Simulation summary

[LDA] W2CrTe4Se2 [P3m1], no spin (remark: doubtful: it includes the strain energy of another functional's geometry): total energy with respect to the ferromagnetically initialized calculation = -384.6 meV per Cr atom
[rSCAN] Tl3GaAlSb5 [Imm2, no. 44], +1.6% (010) biaxial strain: N(E) within ~0.2 eV of EF = 0.054 states/eV per atom
[PBEsol] Mg4Pd3Cd [R-3m, no. 166], with the lattice vectors of Mg4Pd3Zn: N(E) within ~0.2 eV of EF = 0.352 states/eV per atom, shear modulus (VRH average) = 34.72 GPa, VRH-averaged elastic modulus E = 94.04 GPa, second-order elastic constant C11 = 180.6 GPa, second-order elastic constant C12 = 82.11 GPa, second-order elastic constant C13 = 62.09 GPa
[SevenNet-l3i5 (machine-learned potential)] VNi2Ga [P21/m, no. 11]: compression modulus = 162 GPa
[HSE06] Sc4CGa2 [I4/mmm, no. 139], with the lattice vectors of Y4CGa2: second-order elastic constant C44 = 9.08 GPa, Voigt-Reuss-Hill Poisson ratio ν_VRH = 0.043, polycrystalline longitudinal sound velocity = 3.272 km/s, transverse acoustic velocity vT in polycrystalline form = 2.261 km/s, θD^el = 253.6 K
[MACE-MPA-0 (machine-learned potential)] ordered YAgHf0.5Zr0.5S4 [C2/m, no. 12]: lowest zone-centre optic mode frequency (negative when imaginary) = 40.84 cm⁻¹
[HSE12s] BaIrO2 [Cmcm, no. 63], +1% (010) biaxial strain: volume per atom = 17.2 Å³ per atom
[PBEsol] LiAlSe2 [I4/mcm, no. 140] (remark: without LO-TO splitting): highest phonon wavenumber at q = 0 (without LO–TO splitting) = 403 cm⁻¹
[HSE06] Bi5SeS4 [Immm]: N(E) within ~0.2 eV of EF = 0.485 states/eV per atom
[PBEsol] Y2Pt3Pd3 [Pmmm], +3% biaxial strain in the (001) plane: N(E) within ~0.2 eV of EF = 0.714 states/eV per atom, E_strained − E_unstrained = 15.60 meV/atom, ⟨σ∥⟩ (tension positive) = 4.878 GPa
[r²SCAN] HfNbSi2C4 [P3m1, no. 156]: reflectivity at 589 nm = 28.01 %, index of refraction n for 589 nm light = 2.932, extinction coefficient at 589 nm = 0.910, index of refraction n for 193 nm light = 2.804, extinction coefficient at 193 nm = 2.130
[evGW@r2SCAN] ScAgSe2 [P3m1]: computed Eg (direct) = 3.075 eV